DFT results

r²SCAN run on Ti3Al [I4/mmm], (100) surface, 3.9 Å film finished: average distance from each atom to its closest neighbor = 2.660 Å, vertical distance between the film's topmost and bottommost nuclei = 1.851 Å, shortest interatomic distance = 2.645 Å
r²SCAN+rVV10 run on Ga3Al2PAs4 [#1], neutral Al-on-As antisite defect (AlAs) (site 4 of 4), 30-atom cell, from the pure elements (remark: doubtful: it includes the strain energy of another functional's geometry) finished: E_form = 2.96 eV
HISS+SOC run on HfRuPtSi2 (100) surface [#119], 3.9 Å film finished: computed band gap Eg = 0.00 eV
HSE06 run on TiIrO4 (110) surface [#109], 6.9 Å film finished: computed band gap Eg = 0.00 eV
HSE06 run on Zr3Ir2PdAl3 (10-10) surface [#189], 18.5 Å film finished: density of states within about 0.2 eV of the Fermi energy = 0.442 states/eV per atom
mBEEF run on RbK2NbO4 (100) surface [#121], 14.8 Å film finished: valence band maximum below the vacuum level = 5.40 eV
r²SCAN+rVV10 run on HfFeB4 [#65], neutral Fe-on-B antisite defect (FeB) (site 1 of 3), 24-atom cell, from the pure elements finished: E_form = 3.79 eV
r²SCAN run on Sc4AgAl3 [Pmmm], Zr substituting for Sc (next to 8 Al), 1 in 16 finished: length of lattice vector a = 3.393 Å, b = 4.788 Å, length of lattice vector c = 9.609 Å, avg. dopant–NN distance (8 neighbors) = 2.948 Å, volume change per atom = 0.010 %
r²SCAN+D3(BJ)-ATM run on Cd3Zn4S3Te4 [#160], Bi replacing Te (BiTe) (next to 1 Cd and 3 Zn), 1 in 12 (remark: doubtful) finished: total magnetic moment per cell = 0.213 Bohr magnetons, largest on-site spin moment = 0.043 Bohr magnetons
r²SCAN run on In2Al3P2As3 [Cm], Te substituting for P (next to 4 Al), 1 in 6 finished: length of lattice vector a = 7.145 Å, b = 4.107 Å, length of lattice vector c = 16.93 Å, avg. dopant–NN distance (4 neighbors) = 2.739 Å, volume change per atom = 2.619 %
BEEF-vdW run on MgVO3 [#63] (remark: doubtful: it includes the strain energy of another functional's geometry) finished: ΔEf = -2.63 eV/atom
r²SCAN+rVV10 run on PtNiAl2 [#119], Ag replacing Pt (AgPt), 1 in 9 (remark: doubtful) finished: ΔE_sub = 2.10 eV
HSE06 run on CsCl-type LaTl (110) surface, 13.9 Å film (remark: doubtful: it includes the strain energy of another functional's geometry) finished: E_surf = 0.80 J/m^2
PET-OMat-S (machine-learned potential) run on Sr6Sn2O [#14], neutral Sr monovacancy (VSr) (site 2 of 3), 36-atom cell, from the pure elements finished: E_form = 0.58 eV
PBEsol run on SrAs3 [C2/m] finished: density of states within about 0.4 eV of the Fermi energy = 0.159 states/eV per atom
PBEsol run on Ta5VCN5 [#156], neutral C-on-N antisite defect (C_N) (site 1 of 5), 48-atom cell, from the pure elements finished: E_form = 1.87 eV